CdMg5S6 (P31m, No. 157); the study of doping limits (r2SCAN+rVV10, against HSE06's band edges); p-type doping limit above the valence-band top 0.34 eV; n-type doping limit below the conduction-band bottom 0.13 eV
Hf2CaSrO6 (Imm2, No. 44); a fit to the RPA's screening (on r2SCAN's bands); inverse range of the screening 1.45 Å⁻¹
Nb3TaLi4O12 (R3, No. 146); HSE06; net moment 0.00 μB/atom
Th3CoTe2 (Cmcm, No. 63), (010) surface plane; r²SCAN; adsorption energy of whole H2 in r2SCAN -0.10 eV